surface reaction CpH(ads) → Cp(ads) + H(ads) on HfN(100) with Hf/N termination | harmonic transition-state theory on rev-vdW-DF2 (remark: this method missed its lab check on barriers; the program warned about an electronic state) | 200 °C forward rate constant, log10(k/s⁻¹) 6.3 | 300 °C forward rate constant, log10(k/s⁻¹) 7.6 | 400 °C forward rate constant, log10(k/s⁻¹) 8.6 | log10 k$_{b}$ (s⁻¹ per site, unit coverages) at 300 °C -0.2 | log10 of the fraction of gas-phase collisions with the surface that lead to reaction at 300 °C 0.0
the reaction CH3Cl* → CH3* + Cl* on Si-terminated ZrSi2(021) (axes c < a < b) | harmonic transition-state theory on RPBE//rev-vdW-DF2 | 200 °C forward rate constant, log10(k/s⁻¹) 9.6 | 300 °C forward rate constant, log10(k/s⁻¹) 10.3 | 400 °C forward rate constant, log10(k/s⁻¹) 10.9 | log10 k$_{b}$ (s⁻¹ per site, unit coverages) at 300 °C -8.4 | log10 of the fraction of gas-phase collisions with the surface that lead to reaction at 300 °C -6.3
reaction TiBr$_{4}$* + SiI$_{3}$* → TiBr$_{3}$* + SiBrI$_{3}$* on the Si-terminated C54-TiSi$_{2}$(111) surface | harmonic transition-state theory on RPBE//rev-vdW-DF2 (remark: further bonds break past the saddle) | log10(k$_{f}$/s⁻¹) at 200 °C, per site at unit coverages 3.3 | log10(k$_{f}$/s⁻¹) at 300 °C, per site at unit coverages 4.9 | log10(k$_{f}$/s⁻¹) at 400 °C, per site at unit coverages 6.1 | log10 k$_{b}$ (s⁻¹ per site, unit coverages) at 300 °C 9.9
loss of one H atom from adsorbed CH$_{2}$CH to the surface, forming CH$_{2}$C* and H*, on Si-terminated NbSi$_{2}$(10-12) | harmonic transition-state theory on optB88-vdW//rev-vdW-DF2 (remark: the same calculation in rev-vdW-DF2 missed its lab check on barriers; the barrier may be far too high, as the path may not begin at the reactant's lowest pose) | 200 °C forward rate constant, log10(k/s⁻¹) 5.8 | 300 °C forward rate constant, log10(k/s⁻¹) 7.1 | 400 °C forward rate constant, log10(k/s⁻¹) 8.0 | log10 k$_{b}$ (s⁻¹ per site, unit coverages) at 300 °C 5.2
elementary step Co(PF$_{3}$)* → Co* + PF$_{3}$* on the Al/Co-terminated CoAl(110) slab | harmonic transition-state theory on r2SCAN+rVV10//rev-vdW-DF2 (remark: the same calculation in rev-vdW-DF2 missed its lab check on barriers; the energy of spin polarization is rev-vdW-DF2's; the saddle has no imaginary mode on a rigid slab; may be too high, as its change with spin is borrowed; an earlier saddle may be higher; the saddle is mainly another motion than the bond's breaking; the slab's lower magnetic state isn't used) | 200 °C forward rate constant, log10(k/s⁻¹) 12.3 | 300 °C forward rate constant, log10(k/s⁻¹) 12.3 | 400 °C forward rate constant, log10(k/s⁻¹) 12.3
ZnCl_ads → Zn_ads + Cl_ads on the (111) surface of copper | harmonic transition-state theory on r2SCAN+rVV10//rev-vdW-DF2 (remark: the same calculation in rev-vdW-DF2 missed its lab check on barriers) | 200 °C forward rate constant, log10(k/s⁻¹) 9.7 | 300 °C forward rate constant, log10(k/s⁻¹) 10.2 | 400 °C forward rate constant, log10(k/s⁻¹) 10.5 | log10 k$_{b}$ (s⁻¹ per site, unit coverages) at 300 °C 11.5
the reaction cyclo[CH2CH2CH2CH2CH2CH2]* → cyclo[CH2CH2CH2CH2CH2CH]* + H* on Si-terminated hexagonal MoSi2(10-11) | harmonic transition-state theory on r2SCAN+rVV10//rev-vdW-DF2 (remark: the same calculation in rev-vdW-DF2 missed its lab check on barriers) | 200 °C forward rate constant, log10(k/s⁻¹) -2.6 | 300 °C forward rate constant, log10(k/s⁻¹) 0.0 | 400 °C forward rate constant, log10(k/s⁻¹) 1.8 | log10 k$_{b}$ (s⁻¹ per site, unit coverages) at 300 °C -3.6 | log10 of the fraction of gas-phase collisions with the surface that lead to reaction at 300 °C -11.4
the reaction O2* → 2 O* on Ir(111) precovered with 2.9 CH2CHCH2 per nm², 1.03 nm² cell | harmonic transition-state theory on optB88-vdW//rev-vdW-DF2 (remark: the same calculation in rev-vdW-DF2 missed its lab check on clean surfaces' barriers) | 200 °C forward rate constant, log10(k/s⁻¹) 12.5 | 300 °C forward rate constant, log10(k/s⁻¹) 12.6 | 400 °C forward rate constant, log10(k/s⁻¹) 12.7 | log10 k$_{b}$ (s⁻¹ per site, unit coverages) at 300 °C -7.5
loss of one I atom from adsorbed AlBrI$_{2}$ to the surface, forming AlBrI* and I*, on Al-terminated Al$_{3}$Ti(110) | harmonic transition-state theory on RPBE//rev-vdW-DF2 | 200 °C forward rate constant, log10(k/s⁻¹) 12.1 | 300 °C forward rate constant, log10(k/s⁻¹) 12.2 | 400 °C forward rate constant, log10(k/s⁻¹) 12.2 | log10 k$_{b}$ (s⁻¹ per site, unit coverages) at 300 °C 10.9 | log10 of the fraction of gas-phase collisions with the surface that lead to reaction at 300 °C 0.0
CHCHCHCHCCCHCH(ads) → CHCHCCCHCH(ads) + C$_{2}$H$_{2}$(ads) on IrSi(011) with Si termination, axes b < a < c | harmonic transition-state theory on RPBE//rev-vdW-DF2 | 200 °C forward rate constant, log10(k/s⁻¹) -0.6 | 300 °C forward rate constant, log10(k/s⁻¹) 1.8 | 400 °C forward rate constant, log10(k/s⁻¹) 3.6 | log10 k$_{b}$ (s⁻¹ per site, unit coverages) at 300 °C 0.1
reaction Co(iPr-amd)* → Co* + iPr-amd* on Co(0001), iPr-amd: N,N'-diisopropylacetamidinate | harmonic transition-state theory on rev-vdW-DF2 (remark: this method missed its lab check on barriers) | 200 °C forward rate constant, log10(k/s⁻¹) 6.9 | 300 °C forward rate constant, log10(k/s⁻¹) 7.9 | 400 °C forward rate constant, log10(k/s⁻¹) 8.6 | log10 k$_{b}$ (s⁻¹ per site, unit coverages) at 300 °C 8.6
surface reaction SiH$_{2}$F* → SiHF* + H* on the Si-terminated MnP-type RhSi(011) surface (axes b < a < c) | harmonic transition-state theory on optB88-vdW//rev-vdW-DF2 (remark: the same calculation in rev-vdW-DF2 missed its lab check on barriers; the saddle is mainly another motion than the bond's breaking) | 200 °C forward rate constant, log10(k/s⁻¹) 11.3 | 300 °C forward rate constant, log10(k/s⁻¹) 11.6 | 400 °C forward rate constant, log10(k/s⁻¹) 11.8 | log10 k$_{b}$ (s⁻¹ per site, unit coverages) at 300 °C 9.5
CH$_{3}$O* ⟶ CH$_{3}$* + O* at the Al-terminated (110) facet of γ-phase TiAl | harmonic transition-state theory on r2SCAN+rVV10//rev-vdW-DF2 (remark: the same calculation in rev-vdW-DF2 missed its lab check on barriers; the energy of spin polarization is rev-vdW-DF2's; the program warned about an electronic state; the slab's lower magnetic state isn't used) | 200 °C forward rate constant, log10(k/s⁻¹) 1.6 | 300 °C forward rate constant, log10(k/s⁻¹) 3.8 | 400 °C forward rate constant, log10(k/s⁻¹) 5.3
RuSi(110) (CsCl type, Ru/Si-terminated): cyclo[CH(SiCl$_{3}$)CHCHCHCH]* → cyclo[CH(SiCl$_{2}$)CHCHCHCH]* + Cl* | harmonic transition-state theory on optB88-vdW//rev-vdW-DF2 (remark: the same calculation in rev-vdW-DF2 missed its lab check on barriers; DFT didn't follow the whole path) | 200 °C forward rate constant, log10(k/s⁻¹) -2.1 | 300 °C forward rate constant, log10(k/s⁻¹) 0.6 | 400 °C forward rate constant, log10(k/s⁻¹) 2.5 | log10 k$_{b}$ (s⁻¹ per site, unit coverages) at 300 °C -5.4 | log10 of the fraction of gas-phase collisions with the surface that lead to reaction at 300 °C -7.1
rearrangement of adsorbed Ta(NH)F$_{4}$ to adsorbed Ta(HF)NF$_{3}$ on the N-terminated (10-11) surface of ε-TaN | harmonic transition-state theory on optB88-vdW//rev-vdW-DF2 (remark: the same calculation in rev-vdW-DF2 missed its lab check on barriers) | 200 °C forward rate constant, log10(k/s⁻¹) -2.4 | 300 °C forward rate constant, log10(k/s⁻¹) 0.5 | 400 °C forward rate constant, log10(k/s⁻¹) 2.5 | common logarithm of the rate constant of the back reaction in s⁻¹ at 300 °C 8.6
the reaction SiHN(CH3)2* → N(CH3)2* + SiH* on W(110) | harmonic transition-state theory on RPBE//rev-vdW-DF2 | 200 °C forward rate constant, log10(k/s⁻¹) 12.0 | 300 °C forward rate constant, log10(k/s⁻¹) 12.3 | 400 °C forward rate constant, log10(k/s⁻¹) 12.5 | log10 k$_{b}$ (s⁻¹ per site, unit coverages) at 300 °C 7.3
reaction N2* → 2 N* on Mo/N-terminated β-Mo2N(001) | harmonic transition-state theory on r2SCAN+rVV10//rev-vdW-DF2 (remark: the same calculation in rev-vdW-DF2 missed its lab check on barriers; the barrier may be too low, as DFT didn't follow the whole path) | 200 °C forward rate constant, log10(k/s⁻¹) -2.0 | 300 °C forward rate constant, log10(k/s⁻¹) 0.7 | 400 °C forward rate constant, log10(k/s⁻¹) 2.6 | log10 k$_{b}$ (s⁻¹ per site, unit coverages) at 300 °C -10.1 | log10 of the fraction of gas-phase collisions with the surface that lead to reaction at 300 °C -3.1
NHN(ads) → N$_{2}$(ads) + H(ads) on the Mo(110) surface | harmonic transition-state theory on optB88-vdW//rev-vdW-DF2 (remark: the same calculation in rev-vdW-DF2 missed its lab check on barriers) | 200 °C forward rate constant, log10(k/s⁻¹) 2.1 | 300 °C forward rate constant, log10(k/s⁻¹) 4.0 | 400 °C forward rate constant, log10(k/s⁻¹) 5.4 | log10 k$_{b}$ (s⁻¹ per site, unit coverages) at 300 °C -0.3
SiCl$_{2}$(ads) → SiCl(ads) + Cl(ads) on the Rh(111) surface | harmonic transition-state theory on rev-vdW-DF2 (remark: this method missed its lab check on barriers) | 200 °C forward rate constant, log10(k/s⁻¹) 11.6 | 300 °C forward rate constant, log10(k/s⁻¹) 11.8 | 400 °C forward rate constant, log10(k/s⁻¹) 12.0 | log10 k$_{b}$ (s⁻¹ per site, unit coverages) at 300 °C 7.1 | log10 of the fraction of gas-phase collisions with the surface that lead to reaction at 300 °C 0.0
Co(CH$_{2}$CHCH$_{2}$)(CO)$_{3}$* fragmentation step giving Co(CH$_{2}$CHCH$_{2}$)(CO)$_{2}$* + CO* on a CoSi(100) slab with an Co/Si mixed termination | harmonic transition-state theory on RPBE//rev-vdW-DF2 | 200 °C forward rate constant, log10(k/s⁻¹) 13.0 | 300 °C forward rate constant, log10(k/s⁻¹) 13.1 | 400 °C forward rate constant, log10(k/s⁻¹) 13.1 | log10 k$_{b}$ (s⁻¹ per site, unit coverages) at 300 °C -6.5 | log10 of the fraction of gas-phase collisions with the surface that lead to reaction at 300 °C -5.4
reaction Rh(C2H4)2(Cp)* → Rh(C2H4)2* + (Cp)* on Al/Rh-terminated RhAl(110) | harmonic transition-state theory on RPBE//rev-vdW-DF2 (remark: the saddle is mainly another motion than the bond's breaking; the reactant is unbound in this method, so this means little) | 200 °C forward rate constant, log10(k/s⁻¹) -2.1 | 300 °C forward rate constant, log10(k/s⁻¹) 0.4 | 400 °C forward rate constant, log10(k/s⁻¹) 2.2
the reaction SiBrCl* → SiCl* + Br* on Si-terminated tetragonal WSi2(112) | harmonic transition-state theory on r2SCAN+rVV10//rev-vdW-DF2 (remark: the same calculation in rev-vdW-DF2 missed its lab check on barriers) | 200 °C forward rate constant, log10(k/s⁻¹) 10.1 | 300 °C forward rate constant, log10(k/s⁻¹) 10.5 | 400 °C forward rate constant, log10(k/s⁻¹) 10.8 | log10 k$_{b}$ (s⁻¹ per site, unit coverages) at 300 °C 7.6
Sc(C5H5)2Cl* + Al(CH$_{3}$)$_{3}$* → Sc(C5H5)2* + Al(CH$_{3}$)$_{3}$Cl* on Al$_{3}$Sc(111) (Al/Sc-terminated) | harmonic transition-state theory on rev-vdW-DF2 (remark: this method missed its lab check on barriers; a lower path, on which other bonds change too, may exist; only an estimate, as no saddle converged) | log10(k$_{f}$/s⁻¹) at 200 °C, per site at unit coverages 6.2 | log10(k$_{f}$/s⁻¹) at 300 °C, per site at unit coverages 7.4 | log10(k$_{f}$/s⁻¹) at 400 °C, per site at unit coverages 8.2
reaction Al(iPr-amd)I* → AlI* + iPr-amd* on Al/Ni-terminated NiAl(110), iPr-amd: N,N'-diisopropylacetamidinate | harmonic transition-state theory on rev-vdW-DF2 (remark: this method missed its lab check on barriers; a bond is so stretched that an adsorbate may be little more than its pieces; the saddle has no imaginary mode on a rigid slab; the barrier may be far too high, as the path may not begin at the reactant's lowest pose; DFT didn't follow the whole path) | 200 °C forward rate constant, log10(k/s⁻¹) -0.2 | 300 °C forward rate constant, log10(k/s⁻¹) 1.8 | 400 °C forward rate constant, log10(k/s⁻¹) 3.2
the reaction Cu(acac)2* → Cu(acac)* + acac* on Al-terminated θ-CuAl2(001), acac: acetylacetonate | harmonic transition-state theory on r2SCAN+rVV10//rev-vdW-DF2 (remark: the same calculation in rev-vdW-DF2 missed its lab check on barriers; a bond is so stretched that an adsorbate may be little more than its pieces; the saddle has no imaginary mode on a rigid slab; the surface itself rearranges; it probably has a faster way to split) | 200 °C forward rate constant, log10(k/s⁻¹) 9.0 | 300 °C forward rate constant, log10(k/s⁻¹) 9.6 | 400 °C forward rate constant, log10(k/s⁻¹) 10.0
conversion of surface-bound cyclo[CCCH$_{2}$CH$_{2}$CCHCH$_{2}$CH] to cyclo[CCCH$_{2}$CH$_{2}$CCCH$_{2}$CH] by O adatoms, with OH* as co-product, on Ru(0001) | harmonic transition-state theory on optB88-vdW//rev-vdW-DF2 (remark: the same calculation in rev-vdW-DF2 missed its lab check on barriers) | log10(k$_{f}$/s⁻¹) at 200 °C, per site at unit coverages -0.4 | log10(k$_{f}$/s⁻¹) at 300 °C, per site at unit coverages 2.1 | log10(k$_{f}$/s⁻¹) at 400 °C, per site at unit coverages 3.8 | log10 k$_{b}$ (s⁻¹ per site, unit coverages) at 300 °C 4.8
the reaction CH3CH* → CH3* + CH* on Si-terminated TiSi(210) (axes b < c < a) | harmonic transition-state theory on optB88-vdW//rev-vdW-DF2 (remark: the same calculation in rev-vdW-DF2 missed its lab check on barriers) | 200 °C forward rate constant, log10(k/s⁻¹) -2.8 | 300 °C forward rate constant, log10(k/s⁻¹) 0.2 | 400 °C forward rate constant, log10(k/s⁻¹) 2.3 | log10 k$_{b}$ (s⁻¹ per site, unit coverages) at 300 °C 4.0
reaction Pt(acac)* + H* → Pt* + Hacac* on Si-terminated PtSi(011) (axes b < a < c), Hacac: acetylacetone (enol), acac: acetylacetonate | harmonic transition-state theory on r2SCAN+rVV10//rev-vdW-DF2 (remark: the same calculation in rev-vdW-DF2 missed its lab check on barriers; the barrier may be far too high, as the path may not begin at the reactant's lowest pose) | log10(k$_{f}$/s⁻¹) at 200 °C, per site at unit coverages -9.1 | log10(k$_{f}$/s⁻¹) at 300 °C, per site at unit coverages -4.9 | log10(k$_{f}$/s⁻¹) at 400 °C, per site at unit coverages -1.9 | log10 k$_{b}$ (s⁻¹ per site, unit coverages) at 300 °C 6.0
the reaction CH2CH* → CH2C* + H* on N/Ti-terminated TiN(100) | harmonic transition-state theory on rev-vdW-DF2 (remark: this method missed its lab check on barriers) | 200 °C forward rate constant, log10(k/s⁻¹) 0.1 | 300 °C forward rate constant, log10(k/s⁻¹) 2.1 | 400 °C forward rate constant, log10(k/s⁻¹) 3.4 | log10 k$_{b}$ (s⁻¹ per site, unit coverages) at 300 °C 9.8
cyclo[CH(SiI$_{2}$)CHCHCHCH]* -> (Cp)* + SiI$_{2}$* on Ni/Si-terminated NiSi(111) | harmonic transition-state theory on rev-vdW-DF2 (remark: this method missed its lab check on barriers) | 200 °C forward rate constant, log10(k/s⁻¹) 7.6 | 300 °C forward rate constant, log10(k/s⁻¹) 8.7 | 400 °C forward rate constant, log10(k/s⁻¹) 9.5
surface reaction Al(CH3)3Cl(ads) + RuCl3(ads) → Al(CH3)2Cl(ads) + Ru(CH3)Cl3(ads) on Al-terminated RuAl(100) | harmonic transition-state theory on rev-vdW-DF2 (remark: this method missed its lab check on barriers; an adsorbate has partly split; a bond is so stretched that an adsorbate may be little more than its pieces; close to its periodic image, so may depend on the cell's size; the barrier may be far too high, as the path may not begin at the reactant's lowest pose; only an estimate, as no saddle converged) | log10(k$_{f}$/s⁻¹) at 200 °C, per site at unit coverages -0.6 | log10(k$_{f}$/s⁻¹) at 300 °C, per site at unit coverages 1.5 | log10(k$_{f}$/s⁻¹) at 400 °C, per site at unit coverages 3.0
surface reaction TaBr$_{5}$* + H* → TaBr$_{4}$* + HBr* on the Al-terminated Al$_{3}$Ta(110) surface | harmonic transition-state theory on rev-vdW-DF2 (remark: this method missed its lab check on barriers; close to its periodic image, so may depend on the cell's size; probably too high; only an estimate, as no saddle converged) | log10(k$_{f}$/s⁻¹) at 200 °C, per site at unit coverages 10.8 | log10(k$_{f}$/s⁻¹) at 300 °C, per site at unit coverages 11.5 | log10(k$_{f}$/s⁻¹) at 400 °C, per site at unit coverages 12.0 | log10 k$_{b}$ (s⁻¹ per site, unit coverages) at 300 °C 11.7